First-principles data

With HSE06 ΔSCF on r2SCAN+rVV10 geometries, we obtain for a surface Ge atom (bonded to 3 Si, and to Al of the adsorbate; 0.3 Å below the adsorbate-free surface's top heavy atom) beside reacted AlMe3 (split into C2H6Al (on Ge and Si) and CH3 (on Si)) on pristine Si0.5Ge0.5(100) with buckled dimers in a p(2×2) arrangement (coverage 0.82 per nm²) (remark: its lab check passed, but had no case like this; one random arrangement of the alloy; a 3p hole stands in for the 3d one; other products may be lower) a core-level Ge 3d5/2 binding energy (from the vacuum level of the adsorbate-free surface, calibrated to one measured line) of 33.94 eV and a core-level Ge 3d5/2 binding-energy shift (relative to the substrate's own line) of 0.00 eV.
With r2SCAN ΔSCF on r2SCAN+rVV10 geometries, we obtain for a surface Ge atom (bonded to 3 Ge, and to Cl of the adsorbate; 0.5 Å below the adsorbate-free surface's top heavy atom) beside reacted SiH2Cl2 (split into ClH2Si (on Ge) and Cl (on Ge)) on bare Ge(100) slab with p(2×2) dimer buckling (coverage 0.78 per nm²) (remark: its lab check passed, but had no case like this; a 3p hole stands in for the 3d one; other products may be lower) a core-level Ge 3d5/2 binding energy (from the vacuum level of the adsorbate-free surface, calibrated to one measured line) of 34.29 eV, a core-level Ge 3d5/2 binding-energy shift (relative to the substrate's own line) of 0.49 eV, an initial-state part of the Ge 3d5/2 shift (relative to the substrate's own line) of 0.28 eV and a final-state (screening) part of the Ge 3d5/2 shift (relative to the substrate's own line) of 0.21 eV.